DFT results

When a neutral Ga-on-As antisite defect (site 3 of 4) in monoclinic Ga3B5N4As4 (Cm) (32-atom cell) is calculated with r2SCAN, the mean radial displacement of the defect's first coordination shell (positive outward) is 0.203 Å and the maximum change in position of a host atom is 0.351 Å.
We ran BLYP on triclinic Ni3AuSn2Sb (P1) and found that its calculated VBM–CBM gap is 0.0 eV.